Simulation summary

Within Stillinger-Weber (force field), Zn3STe2 [Imm2] is found to have a lowest optical phonon at the zone centre (negative if imaginary) of 80.85 cm⁻¹.
Within MACE-MPA-0 (machine-learned potential), hexagonal strontium indium oxide (Sr3InO) [#194] is found to have a lowest optical phonon at the zone centre (negative if imaginary) of 13.29 cm⁻¹.
tetragonal SnCs2Cl4Br2 [#139] was studied in GGA-PBEsol, where its lowest optical phonon at the zone centre (negative if imaginary) equals 33.25 cm⁻¹.
monoclinic strontium ruthenium lead oxide (SrRuPb2O6) [#14] was studied in GGA-PBEsol, where its lowest optical phonon at the zone centre (negative if imaginary) equals 50.12 cm⁻¹.
Within PET-OMat-S (machine-learned potential), rhombohedral intermetallic PdAu2Zn2 [#166] is found to have a lowest optical phonon at the zone centre (negative if imaginary) of 86.08 cm⁻¹.
Within GGA-PBEsol, hexagonal intermetallic La3Pd2CuAl3 [#189] is found to have a lowest optical phonon at the zone centre (negative if imaginary) of 76.96 cm⁻¹.
tetragonal intermetallic Fe5Pt4Pd [#123] was studied in PET-OMat-S (machine-learned potential), where its lowest optical phonon at the zone centre (negative if imaginary) equals 55.75 cm⁻¹.
Ta8Zn [I4/mmm] was studied in GGA-PBEsol, where its lowest optical phonon at the zone centre (negative if imaginary) equals 77.60 cm⁻¹.
orthorhombic gallium aluminum arsenide (GaAl2As3) [#31] was studied in PET-OMAD-S (machine-learned potential), where its lowest optical phonon at the zone centre (negative if imaginary) equals 56.43 cm⁻¹.
Within GGA-PBEsol, monoclinic magnesium iridium phosphide (MgIrP) [#14] is found to have a lowest optical phonon at the zone centre (negative if imaginary) of 67.18 cm⁻¹.
tetragonal AlBaSiF [#129] was studied in GGA-PBEsol, where its lowest optical phonon at the zone centre (negative if imaginary) equals 82.13 cm⁻¹.
Within PET-OMat-S (machine-learned potential), AgCu3 [Imma] is found to have a lowest optical phonon at the zone centre (negative if imaginary) of 88.77 cm⁻¹.
Within GGA-PBEsol, Ti4MnCo5 [P4/mmm] is found to have a lowest optical phonon at the zone centre (negative if imaginary) of 73.27 cm⁻¹.
rhombohedral intermetallic Co3PtCu3 [#160] was studied in MACE-MPA-0 (machine-learned potential), where its lowest optical phonon at the zone centre (negative if imaginary) equals 43.09 cm⁻¹.
Ag2Cu7 [Immm] was studied in GGA-PBEsol, where its lowest optical phonon at the zone centre (negative if imaginary) equals 58.72 cm⁻¹.
tetragonal intermetallic LaSc2Al2 [#127] was studied in GGA-PBEsol, where its lowest optical phonon at the zone centre (negative if imaginary) equals 48.22 cm⁻¹.
Within MACE-MPA-0 (machine-learned potential), trigonal intermetallic Ti2V4W3 [#164] is found to have a lowest optical phonon at the zone centre (negative if imaginary) of 84.02 cm⁻¹.
Within PET-OMat-S (machine-learned potential), monoclinic copper cadmium gallium sulfide (CuCdGaS3) [#8] is found to have a lowest optical phonon at the zone centre (negative if imaginary) of 56.23 cm⁻¹.
Within GGA-PBEsol, SrRhO6At [P312] is found to have a lowest optical phonon at the zone centre (negative if imaginary) of 107.0 cm⁻¹.
Within MACE-MPA-0 (machine-learned potential), Mn2Fe2Co [R-3m] is found to have a lowest optical phonon at the zone centre (negative if imaginary) of 59.76 cm⁻¹.
RhClI2 [C2/m] was studied in rVV10, where its lowest optical phonon at the zone centre (negative if imaginary) equals 47.43 cm⁻¹.
Within GGA-PBEsol, tetragonal intermetallic Ti5Ru3 [#123] is found to have a lowest optical phonon at the zone centre (negative if imaginary) of 86.00 cm⁻¹.
hexagonal intermetallic Y3NiGa3Sn2 [#189] was studied in SevenNet-0 (machine-learned potential), where its lowest optical phonon at the zone centre (negative if imaginary) equals 55.64 cm⁻¹.
tetragonal PbCs2Cl2At2 [#139] was studied in GGA-PBEsol, where its lowest optical phonon at the zone centre (negative if imaginary) equals 19.36 cm⁻¹.